Q: What does r2SCAN give for Li16Cu32GaGe3Si12 (I4mm)?
A: The net moment is 0.00 μB per atom.

Task: estimate the r2SCAN result for Sc3TaN4 (P3m1).
Answer: net moment 0.00 μB per atom